crystal	space group	theory	computed direct gap Eg^dir [eV]
AlReO4	I41md	DFT-HSE06	0.49